Formula & System & Method & Remark & Result \\
\hline
amorphous oxide with a metal composition of In:Ga:Zn = 1:1:2 & In atom (with a share of the trapped electrons; neighbours O at 2.11, 2.14, 2.29 and 2.30 Å; nearest metal Ga at 2.67 Å; 1.62 Å from the defect) at an O vacancy (charge 0; the missing O was bonded to 1 In, 1 Ga and 2 Zn; nearest metals Ga at 1.6 Å, In at 1.6 Å, Zn at 2.7 Å, Zn at 2.9 Å and Ga at 3.1 Å) & LAK on r²SCAN geometries & such values missed their lab check, which had only other elements; a learned potential made the glass & C_Q(¹¹⁵In) 191 MHz; asymmetry parameter of the nuclear quadrupole interaction 0.61 \\
amorphous oxide with a metal composition of In:Ga:Zn = 2:1:2 & In atom (bonded to 6 O at 2.12 to 2.31 Å), pristine, quenched model 6 & r²SCAN with semicore states & such values missed their lab check, which had only other elements; a learned potential made the glass & C_Q(¹¹⁵In) -108 MHz \\
indium gallium oxide (amorphous, 2 In per 1 Ga) & In atom (bonded to 6 O; to 5 O without the defect; 2.07 Å from the defect) at an O vacancy (charge +2; the missing O was bonded to 3 In and 1 Ga; nearest metals Ga at 1.8 Å, In at 2.1 Å, In at 2.1 Å, In at 2.6 Å and Ga at 3.8 Å) & r2SCAN & such values missed their lab check, which had only other elements; a learned potential made the glass; includes a lasting rearrangement of the glass & C_Q(¹¹⁵In) -176 MHz; asymmetry parameter of the nuclear quadrupole interaction 0.65 \\
indium zinc oxide (amorphous, 2 In per 1 Zn) & In atom (bonded to 6 O; 3.50 Å from the defect) at an O vacancy holding two H (charge +2; as one H on metal and a hydroxyl; the missing O was bonded to 1 In and 2 Zn; nearest metals Zn at 1.7 Å, In at 2.1 Å, Zn at 2.5 Å, In at 3.4 Å and In at 3.5 Å) & LAK on r²SCAN geometries & such values missed their lab check, which had only other elements; a learned potential made the glass & C_Q(¹¹⁵In) -135 MHz \\